| crystal | space group | method | remark | E_mix (ref. GaAl₃N₄ and GaIn₃N₄, both Pmn21) [meV atom⁻¹] |
|---|---|---|---|---|
| GaAlIn₂N₄ | Pc | HSE06 | doubtful: it includes the strain energy of another functional's geometry | 5.346 |